Simulation summary

formula; space group; method; remark; result
ThAl₄C₄; I4/m; r2SCAN + SOC; The undoped crystal's own electrons and holes change the coefficient by 10 μV/K or more up to 10¹⁹ per cm³ at 300 K, up to 10²⁰ at 600 K and up to 10²⁰ at 900 K, and the second set's often at heavier doping and lower temperature too. Those values, of which some even have their sign reversed, hang on the gap, and on giving electrons and holes the same relaxation time. r2SCAN usually makes a gap too narrow. HSE06 gives these bands a gap of 0.35 eV; "undoped conductivity over relaxation time (300 K) 0.20 ×10¹⁸ per Ω m s; undoped conductivity over relaxation time (600 K) 2.1 ×10¹⁸ per Ω m s; undoped conductivity over relaxation time (900 K) 5.9 ×10¹⁸ per Ω m s"
Bi₆MoO₁₂; R3̄; r2SCAN + SOC; -; "undoped conductivity over relaxation time (a, 900 K) 0.00011 ×10¹⁸ per Ω m s; undoped conductivity over relaxation time (c, 900 K) 6.4e-05 ×10¹⁸ per Ω m s"